Crystal  Symmetry  System  Functional  Incompressibility [GPa]
LaCoSiP  P4/nmm  lattice parameters set to LaIrSiP values  PET-OMat-S (machine-learned potential)  68